Calculated properties

Within GGA-PBEsol, a neutral H monovacancy in α-cesium bifluoride (32-atom host supercell) is found to have a mean outward shift of the defect site's first shell of neighbours of -0.162 Å and a largest shift of a host atom of 0.162 Å.

A neutral Pd monovacancy in full-Heusler LiPd2Ge (32-atom host supercell) was studied in r²SCAN, where its mean outward shift of the defect site's first shell of neighbours equals -0.158 Å and its largest shift of a host atom equals 0.332 Å.

A neutral Se monovacancy (site 2 of 2) in ordered GaTe0.5Se0.5 [P3m1] (32-atom host supercell) was studied in PBE+D3(BJ), where its mean outward shift of the defect site's first shell of neighbours equals -0.107 Å and its largest shift of a host atom equals 0.566 Å.

Within GGA-PBEsol, a neutral Mn monovacancy in MnS2 (manganese disulfide) [Pa-3] (24-atom host supercell) is found to have a mean outward shift of the defect site's first shell of neighbours of 0.085 Å and a largest shift of a host atom of 0.085 Å.

Within LDA, a neutral Sr antisite on the Ca site in Sr2CaF6 [P-3m1] (36-atom host supercell) is found to have a mean outward shift of the defect site's first shell of neighbours of 0.079 Å and a largest shift of a host atom of 0.106 Å.

Within GGA-PBE, a neutral Li monovacancy in Li2LaAl [Fm-3m] (32-atom host supercell) is found to have a mean outward shift of the defect site's first shell of neighbours of -0.056 Å and a largest shift of a host atom of 0.220 Å.

Within GGA-PBEsol, a neutral Ga monovacancy (site 2 of 3) in Ga3Al4P7 [R3m] (42-atom host supercell) is found to have a mean outward shift of the defect site's first shell of neighbours of -0.204 Å and a largest shift of a host atom of 0.241 Å.

Within r²SCAN, a neutral C antisite on the N site in HfZrCN [P3m1] (36-atom host supercell) is found to have a mean outward shift of the defect site's first shell of neighbours of -0.003 Å and a largest shift of a host atom of 0.027 Å.

A neutral Ag antisite on the Bi site in rhombohedral silver bismuth selenide [R-3m] (28-atom host supercell) was studied in GGA-PBEsol, where its mean outward shift of the defect site's first shell of neighbours equals -0.063 Å and its largest shift of a host atom equals 0.091 Å.

A neutral C monovacancy in TiCrCN [R3m] (28-atom host supercell) was studied in GGA-PBE (remark: not the ground state), where its mean outward shift of the defect site's first shell of neighbours equals 0.140 Å and its largest shift of a host atom equals 0.180 Å.

A neutral Cd monovacancy (next to 4 S) in ordered CdS0.75Se0.25 [Pmm2] (32-atom host supercell) was studied in r²SCAN, where its mean outward shift of the defect site's first shell of neighbours equals -0.059 Å and its largest shift of a host atom equals 0.104 Å.

Within GGA-PBEsol, a neutral N monovacancy (site 5 of 8) in GeSi2N4 [Pm] (28-atom host supercell) is found to have a mean outward shift of the defect site's first shell of neighbours of -0.050 Å and a largest shift of a host atom of 0.092 Å.